{"compound": "Ba2SmUS6", "space_group": "No. 14", "method": "r2SCAN+rVV10", "mean net atomic charge of Ba from Bader analysis [e]": 1.53, "mean net atomic charge of Sm from Bader analysis [e]": 1.94, "mean net atomic charge of U from Bader analysis [e]": 2.19, "mean net atomic charge of S from Bader analysis [e]": -1.20}